DFT results

Hf3Mn3Ge2Si [P-62m] was studied in DFT (r2SCAN), where its modulus of rigidity equals 90.0 GPa, its Young's modulus of elasticity equals 221 GPa, its Poisson's coefficient ν equals 0.23, its mass per unit volume equals 9.96 g/cm³, its bulk modulus of elasticity equals 136 GPa and its universal anisotropy index A^U equals 0.22.
Within r2SCAN+rVV10, Y₅CTe₄ [I4] is found to have a modulus of rigidity of 32.5 GPa, a Young's modulus of elasticity of 83.3 GPa, a Poisson's coefficient ν of 0.28, a mass per unit volume of 6.03 g/cm³, a bulk modulus of elasticity of 63.2 GPa and a universal anisotropy index A^U of 0.45.
Within DFT (r2SCAN), Sc4Cu3Zn [Pmmm] is found to have a modulus of rigidity of 46.0 GPa, a Young's modulus of elasticity of 118 GPa, a Poisson's coefficient ν of 0.29, a mass per unit volume of 5.22 g/cm³, a bulk modulus of elasticity of 92.1 GPa and a universal anisotropy index A^U of 0.46.
BaPd₃ [R-3m] was studied in DFT (r2SCAN), where its modulus of rigidity equals 29.7 GPa, its Young's modulus of elasticity equals 80.5 GPa, its Poisson's coefficient ν equals 0.36, its mass per unit volume equals 9.30 g/cm³, its bulk modulus of elasticity equals 93.1 GPa and its universal anisotropy index A^U equals 0.43.